Simulation summary

Crystal & Symmetry & Method & Result \\
\hline
AuCu2CaBa2O7 & Pmmm, No. 47 & r2SCAN+rVV10 & current spin polarization (I_maj − I_min)/(I_maj + I_min) 0.0 %; RMS Fermi velocity vF,rms 4.09 10⁵ m/s; minimum plasma energy ħω_p over all directions 1.16 eV; resistivity scaling figure of merit ρ0 × λ 31.1 10⁻¹⁶ Ω m²; ρλ figure of merit along the optimum axis 20.0 10⁻¹⁶ Ω m²; ρ0λ along the worst transport axis 139.9 10⁻¹⁶ Ω m² \\
Ti3NiN (titanium nickel nitride) & I4/mcm, No. 140 & r2SCAN+rVV10 & current spin polarization (I_maj − I_min)/(I_maj + I_min) -7 %; RMS Fermi velocity vF,rms 1.90 10⁵ m/s; minimum plasma energy ħω_p over all directions 2.08 eV; resistivity scaling figure of merit ρ0 × λ 16.8 10⁻¹⁶ Ω m²; ρλ figure of merit along the optimum axis 11.5 10⁻¹⁶ Ω m²; ρ0λ along the worst transport axis 21.7 10⁻¹⁶ Ω m² \\
La3Si3F2 & Cmcm, No. 63 & DFT-PBEsol & current spin polarization (I_maj − I_min)/(I_maj + I_min) 10 %; intermediate-to-minimum plasma frequency ratio 4.3 \\
La3Ge3I2 & C2/m, No. 12 & r2SCAN+rVV10 & current spin polarization (I_maj − I_min)/(I_maj + I_min) 0.0 %; RMS Fermi velocity vF,rms 3.58 10⁵ m/s; minimum plasma energy ħω_p over all directions 0.82 eV; resistivity scaling figure of merit ρ0 × λ 59.1 10⁻¹⁶ Ω m²; ρλ figure of merit along the optimum axis 27.2 10⁻¹⁶ Ω m²; ρ0λ along the worst transport axis 206.3 10⁻¹⁶ Ω m² \\
NbTe2 (niobium telluride) & Fd-3m, No. 227 & r2SCAN+rVV10 & current spin polarization (I_maj − I_min)/(I_maj + I_min) 10 % \\
ZrTiTe4 (zirconium titanium telluride) & P2/m, No. 10 & r2SCAN+D4 & current spin polarization (I_maj − I_min)/(I_maj + I_min) 0.0 %; RMS Fermi velocity vF,rms 3.64 10⁵ m/s; minimum plasma energy ħω_p over all directions 1.30 eV; largest principal plasma frequency 2.32 eV; resistivity scaling figure of merit ρ0 × λ 50.3 10⁻¹⁶ Ω m²; ρλ figure of merit along the optimum axis 36.7 10⁻¹⁶ Ω m² \\
NiSb2 (nickel antimonide) & Pa-3, No. 205 & DFT-r2SCAN & current spin polarization (I_maj − I_min)/(I_maj + I_min) 0.0 % \\
TlTe & I4/mcm & r2SCAN+rVV10 & current spin polarization (I_maj − I_min)/(I_maj + I_min) 0.0 %; RMS Fermi velocity vF,rms 4.76 10⁵ m/s; minimum plasma energy ħω_p over all directions 1.23 eV; resistivity scaling figure of merit ρ0 × λ 54.2 10⁻¹⁶ Ω m²; ρλ figure of merit along the optimum axis 26.2 10⁻¹⁶ Ω m²; ρ0λ along the worst transport axis 116.2 10⁻¹⁶ Ω m² \\
MgAu2Ga & Fm-3m & DFT-r2SCAN & current spin polarization (I_maj − I_min)/(I_maj + I_min) 0.0 %; minimum plasma energy ħω_p over all directions 7.88 eV; largest principal plasma frequency 7.88 eV; resistivity scaling figure of merit ρ0 × λ 10.0 10⁻¹⁶ Ω m²; ρλ figure of merit along the optimum axis 10.0 10⁻¹⁶ Ω m²; ρ0λ along the worst transport axis 10.0 10⁻¹⁶ Ω m² \\
LuMgIn intermetallic & P-62m, No. 189 & DFT-r2SCAN & current spin polarization (I_maj − I_min)/(I_maj + I_min) 0.0 % \\
La4H11 & I4/mmm & r2SCAN+rVV10 & current spin polarization (I_maj − I_min)/(I_maj + I_min) 0.0 %; RMS Fermi velocity vF,rms 2.89 10⁵ m/s; minimum plasma energy ħω_p over all directions 2.09 eV; resistivity scaling figure of merit ρ0 × λ 33.6 10⁻¹⁶ Ω m²; ρλ figure of merit along the optimum axis 31.5 10⁻¹⁶ Ω m²; ρ0λ along the worst transport axis 38.8 10⁻¹⁶ Ω m² \\
MgNiGa2 intermetallic & Cmcm, No. 63 & DFT-r2SCAN & current spin polarization (I_maj − I_min)/(I_maj + I_min) 0.0 %; minimum plasma energy ħω_p over all directions 4.50 eV; largest principal plasma frequency 6.54 eV; resistivity scaling figure of merit ρ0 × λ 11.8 10⁻¹⁶ Ω m²; ρλ figure of merit along the optimum axis 9.8 10⁻¹⁶ Ω m²; ρ0λ along the worst transport axis 18.2 10⁻¹⁶ Ω m² \\